Crystal & System & Method & H-B Mayer bond order (additional bond between the two reactants) & Total Hirshfeld charge on the first reactant's atoms [e] \\
\hline
reactant complex (RC) for the ligand-exchange reaction TaH$_{3}$Cl$_{2}$ + BH$_{3}$ → TaH$_{4}$Cl + BH$_{2}$Cl in the gas phase & total electron spin 0 & ωB97X-D3(BJ) & 0.61 & 0.05 \\